First-principles data

We ran r2SCAN meta-GGA on Lu2AgTl (Fm-3m) (at 4.5 GPa) and found that its volume is 22.6 Å³/atom.
When NbP (F-43m) is calculated with DFT-LDA (remark: doubtful: it includes the strain energy of another functional's geometry), the energy relative to the I41md structure is 1101 meV/atom.
When Sn5Ge2Si5 (P3m1) is calculated with DFT (PBE), the calculated band gap is 0.00 eV.
We ran SevenNet-0 (machine-learned potential) on CdSb2Sn (P3m1) (+1% uniaxial strain along [0001]) and found that its volume is 36.8 Å³/atom.